First-principles data

compound & symmetry & system & functional & remark & result \\
\hline
cadmium cyanamide & R-3m & under biaxial strain of +1% in the (0001) plane, other dimensions fixed & r²SCAN+D3(BJ)-ATM & - & static relative permittivity 11.4 \\
AuCaSi & P-6m2 & using the SrAuSi cell parameters & rSCAN & - & mean density of states in a window of roughly ±0.2 eV centred on E$_F$ 0.424 states/eV per atom; average v$_F$ 7.112 10⁵ m/s \\
Ag$_2$AsCuS$_4$ & I-42m & - & MACE-MPA-0 (machine-learned potential) & - & VRH shear modulus G 15.14 GPa; aggregate Young's modulus Y (VRH) 41.43 GPa; C11 60.16 GPa; C12 44.81 GPa; C13 48.44 GPa; C33 73.78 GPa \\
CdIn$_2$MgPt$_2$ & P-4m2 & biaxial ε$_∥$ = -2%, (001) plane & DFT-r2SCAN & doubtful & strain energy per atom 6.155 meV/atom \\
Cl$_3$LiPb & Pm & - & DFT-PBEsol & - & conduction-band effective mass 0.81 mₑ \\
PbSiO3 & Pm-3m & -4.5% biaxial strain in the (001) plane, other dimensions held & DFT (LDA) & - & computed band gap 2.25 eV \\
AgAlSeTe & Cc & - & DFT (LDA) & - & orientationally averaged effective hole mass (harmonic average) 0.244 mₑ \\
Al$_3$CoTa$_2$ & R-3m & 10 GPa & DFT-PBEsol & - & ρλ figure of merit for c-axis transport 10.93 10⁻¹⁶ Ω m² \\